Calculated properties

Rh<sub>2</sub>InSn (space group #139) by r2SCAN → reflectance at a wavelength of 450 nm 50 %, reflectance at a wavelength of 550 nm 50 %, reflectance at a wavelength of 633 nm 48 %, reflectance at a wavelength of 650 nm 48 %
Ba<sub>2</sub>CaAu<sub>2</sub> (space group #127) by r2SCAN → volume-normalised absorption cross-section of a small spherical particle in water over 400–700 nm 54 μm²/μm³, volume-normalised absorption cross-section of a small spherical particle in water over 700–1350 nm 6.2 μm²/μm³
ZnAlF5·2H2O (space group Imma) by r2SCAN → ⟨q<sub>Bader</sub>⟩(Zn) 1.53 e, ⟨q<sub>Bader</sub>⟩(Al) 2.65 e, ⟨q<sub>Bader</sub>⟩(O) -1.24 e, ⟨q<sub>Bader</sub>⟩(H) 0.65 e, ⟨q<sub>Bader</sub>⟩(F) -0.86 e
YScPTe (space group #160) by r2SCAN → C<sub>11</sub> 142 GPa, C<sub>12</sub> 44.5 GPa, C<sub>13</sub> 47.1 GPa, C<sub>33</sub> 158 GPa, C<sub>44</sub> 60.0 GPa, C<sub>14</sub> -4.4 GPa
NaPu4Br10 (space group I4/m, No. 87) by r2SCAN+rVV10 → cell volume per atom 31.0 A^3/atom
NiInGaF<sub>6</sub> (space group #149) by r2SCAN+U → μ_Ni 1.75 μ_B
La<sub>3</sub>Pt<sub>2</sub>Ga<sub>9</sub> (space group #71) by r2SCAN → ε<sub>2</sub>^inter(0.5 eV) 53, ε<sub>2</sub>^inter(0.75 eV) 41, ε<sub>2</sub>^inter(1 eV) 40, ε<sub>2</sub>^inter(1.25 eV) 34, ε<sub>2</sub>^inter(1.5 eV) 29, ε<sub>2</sub>^inter(2 eV) 27
Bi<sub>2</sub>SiO<sub>5</sub> (space group #36) by r2SCAN → electron m* (∥ c) 0.37 m_0, electron effective mass along b 0.37 m_0, electron effective mass along a 3.3 m_0